Computed values

## (101̄4) In₃S surface (R3̄m, no. 166)
r²SCAN+rVV10 results
work function φ: 3.89 eV

## Ca2Pd3Ge (R-3m)
r²SCAN, intrinsic part, bands filled at 300 K results
σSH (r2SCAN, spin ∥ spin current): 50 ħ/e S/cm
spin Hall conductivity (r2SCAN): -40 ħ/e S/cm

## RhAs2 (P21/c)
r²SCAN, at 300 K with vibrations results
phonon-corrected volume V at 300 K from the r2SCAN meta-GGA: 17.60 Å3/atom

## chromium vanadate-III
Boltzmann equation in the hybrid HSE06 results
wave-like tunneling fraction of κL at 300 K from the Boltzmann transport equation with HSE06: 0.85 %
average frequency-normalised phonon broadening at 300 K at the HSE06 level: 0.7 %

## AlGe (P6₃/mmc, no. 194)
r2SCAN results
rms Fermi velocity: 10.62 10⁵ m/s
intraband plasma frequency for a-axis polarisation: 4.11 eV
Drude plasma frequency for E ∥ b: 4.11 eV
ħω_p,c: 10.44 eV

## InAlO3 (P63/mmc)
r²SCAN+rVV10 results
shear elastic modulus: 99 GPa
Young's modulus of elasticity: 257 GPa

## CdHgMg₂S₄ (I4̄2m, no. 121)
r²SCAN+rVV10 results
LTC in the direction of easiest heat flow at 300 K from the phonon Boltzmann equation at the r2SCAN level: 4.33 W/(m·K)

## CGaPr (C2/m, no. 12)
r2SCAN results
remark: 4f levels left out
calculated energy gap: 0.00 eV

## Ca2PF (R-3m)
r2SCAN results
total magnetic moment per atom: 0.00 Bohr magnetons per atom

## X2-scandium oxyorthosilicate
r²SCAN+rVV10 results
total magnetic moment per atom: 0.00 Bohr magnetons per atom

## EuKNaNbO₅ (P4/nmm, no. 129)
r2SCAN results
remark: the magnetic order is undecided
total magnetic moment per atom: 0.67 Bohr magnetons per atom

## Mg2Ga2Te2S3 (P-3m1)
r²SCAN+rVV10 results
E_f: -1.03 eV atom⁻¹

## alpha-copper(II) orthovanadate
Boltzmann equation in the hybrid HSE06 results
remark: without scattering by spins
ratio of the largest to the smallest principal lattice thermal conductivity at 300 K calculated with the HSE06 hybrid functional: 5.26
smallest principal value of the lattice thermal conductivity tensor at 300 K (HSE06): 2.10 W/(m·K)
average κL at 300 K (HSE06, BTE): 6.57 W/(m·K)

## Hf₃Lu₄O₁₂ (P1̄, no. 2)
r2SCAN results
r2SCAN phonon thermal conductivity in the a direction at 300 K from Boltzmann transport theory: 3.34 W/(m·K)
lattice thermal cond. κ_latt ∥ b (T = 300 K, r2SCAN, Boltzmann eq.): 3.04 W/(m·K)
phonon thermal conductivity along the c axis at 300 K from r2SCAN Boltzmann transport calculations: 2.68 W/(m·K)
Λ50 at 300 K (phonon BTE, r2SCAN): 39.2 nm
isotope-pure κph at T = 300 K, averaged over directions (BTE, r2SCAN): 3.12 W/(m·K)
τ_4ph⁻¹/τ_tot⁻¹ for heat-carrying modes (r2SCAN-BTE, T = 300 K): 15.5 %

## Rb₂Te₃ (Pnma, no. 62)
r²SCAN+rVV10 results
crystallographic density Dx: 4.60 g/cc
energy relative to the most stable decomposition products: -22 meV per atom
cohesive energy: 2.71 eV atom⁻¹

## Al₅Co₂Ta (I4/mmm, no. 139)
r2SCAN results
bulk modulus B: 162 GPa